{"formula": "Cu2AuBiSe4", "sg": "I-42m", "xc": "hybrid DFT (HSE06)", "remark": "doubtful: the cell and its end members may not have kept one structure", "energy of mixing from Cu3BiSe4 and Au3BiSe4 in the I-42m structure [meV/atom]": 4.728}